First-principles data

compound & symmetry & theory & result \\
\hline
MgNiIr₂ & Cm & r²SCAN & colour CIELAB (L*) 83; colour CIELAB (a*) 1; colour CIELAB (b*) 5; colour CIELAB (C*) 5 \\
CaMgCdCl6 & P-31c & r2SCAN+rVV10 & electron mass (in the ab plane) 0.55 m_e; electron mass (along c) 0.60 m_e \\
CrPd₃ & I4/mmm & r²SCAN & net magnetic moment 0.00 μB per atom \\
La₂RuIrB₂N₂ & P4̄m2 & r²SCAN & elastic constant (C11) 248 GPa; elastic constant (C12) 162 GPa; elastic constant (C13) 137 GPa; elastic constant (C33) 301 GPa; elastic constant (C44) 73.3 GPa; elastic constant (C66) 102 GPa \\
Zr₃Mn₂In₃ & P6̄2m & r²SCAN & resistivity times mean free path along worst axis 35.5 ×10⁻¹⁶ Ω m²; spin polarisation of current 44 % \\
Rb₂Tl₂CdF₆ & C2/m & r²SCAN & energy above hull 62 meV/atom; cohesive energy 3.47 eV/atom; density 5.54 g/cm³; formation energy with spin-orbit coupling -2.347 eV/atom \\
Y₂RuB₁₀ & Pbam & r²SCAN & colour CIELAB (L*) 68; colour CIELAB (a*) 0.00; colour CIELAB (b*) 0.00; colour CIELAB (C*) 0.00 \\
MnPd6Sb & P4/mmm & r²SCAN & states at Fermi level with spin-orbit coupling 0.50 per eV per atom \\
C6H6ClO2PSn & P-1 & r2SCAN+rVV10 & elastic constant (C44) 10.3 GPa; elastic constant (C55) 3.3 GPa; elastic constant (C66) 8.9 GPa; elastic constant (C14) 1.0 GPa; elastic constant (C15) 1.2 GPa; elastic constant (C16) -0.3 GPa \\
InGaSe₃ & C2/m & r2SCAN+rVV10 & electron mass within layers 0.17 m_e; electron density of states mass 0.16 m_e; effective density of conduction states at 300 K 1.6e+18 per cm³; distance to the next conduction band 0.56 eV; hole mass 0.86 m_e; hole mass within layers 0.81 m_e \\
Ba₈AuP₅ & I4̄ & r2SCAN+rVV10 & mean Bader charge (Ba) 1.27 e; mean Bader charge (Au) -0.95 e; mean Bader charge (P) -1.85 e \\
Sr₃Ni₂Ge₃ & Cmcm & r²SCAN & field gradient Vzz (Ni) -1.15 ×10²¹ V/m²; field gradient's asymmetry (Ni) 0.03; quadrupole coupling size (Ni) 4.51 MHz; highest NQR line (Ni) 2.26 MHz \\
SrCoRuO₅ & C2/c & HSE06 & calculated band gap 1.59 eV \\
MgPt₄Al₃ & Pmma & r²SCAN & states at the Fermi level per eV per atom of its element (Pt 5d) 0.19; states at the Fermi level per eV per atom of its element (Al 3p) 0.24 \\
PdAu₂Sn₄ & C2/m & r²SCAN & electrons per atom (filled shells, Sn 5p) 2.5; band centre from the Fermi level (filled shells, Sn 5p) -3.17 eV \\
Y₄RhZn₂Al & R3̄m & r²SCAN & states at the Fermi level 0.54 per eV per atom \\